Simulation summary

compound & symmetry & case & theory & remark & result \\
\hline
Bi$_{2}$Sb$_{2}$S$_{3}$ & R$\bar{3}$m & - & r2SCAN+rVV10 & - & mean phonon frequency (Bi) 73 cm-1; mean phonon frequency (Sb) 112 cm-1; mean phonon frequency (S) 183 cm-1 \\
YbMgNiH4 & P213 & - & DFT (r2SCAN) & signs depend on the cell's orientation & piezoelectric strain coefficient (d14) 2.7 pC/N \\
BiAlB$_{2}$O$_{6}$ & C2, monoclinic & - & DFT (r2SCAN) & signs depend on the cell's orientation & electrons' part of the Pockels coefficient (r61) 0.18 pm/V; electrons' part of the Pockels coefficient (r63) 1.09 pm/V; electrons' part of the Pockels coefficient (r41) 1.18 pm/V; electrons' part of the Pockels coefficient (r12) 0.22 pm/V; electrons' part of the Pockels coefficient (r22) 1.02 pm/V; electrons' part of the Pockels coefficient (r43) 0.02 pm/V \\
Ba$_{3}$Al$_{2}$N$_{4}$ & Pnna & at 300 K & DFT (r2SCAN) & - & median speed (heat carriers along the best direction) 2.7 km/s; median lifetime (heat carriers along the best direction) 1.3 ps \\
In$_{2}$Se$_{3}$ & R$\bar{3}$c & at 600 K & r2SCAN+rVV10 & - & median free path (heat carriers) 10 nm; median speed (heat carriers) 1.8 km/s; median lifetime (heat carriers) 4.9 ps \\
SrAg$_{2}$SnSe$_{4}$ & I222 & - & HSE06 + spin-orbit coupling & - & undoped Seebeck coefficient (c, 300 K) -420 μV/K; undoped Seebeck coefficient (c, 600 K) -229 μV/K; undoped Seebeck coefficient (c, 900 K) -156 μV/K \\
cotunnite-type CaH2 & Pnma & at 600 K & DFT (r2SCAN) & - & lattice thermal conductivity (a) 5.0 W/(m K); lattice thermal conductivity (b) 5.3 W/(m K); lattice thermal conductivity (c) 4.8 W/(m K) \\
MnGaAlSe$_{4}$ & I$\bar{4}$ & - & r2SCAN+rVV10 & - & mean phonon frequency (Mn) 164 cm-1; mean phonon frequency (Ga) 176 cm-1; mean phonon frequency (Al) 313 cm-1; mean phonon frequency (Se) 148 cm-1 \\